DFT results

| Compound | Symmetry | Method | Mean nearest-neighbour (NN) distance of chlorine for a coordination number of 3 [angstrom] |
|---|---|---|---|
| Cd3F2BrCl3 | Fmm2, #42 | PBEsol | 2.621 |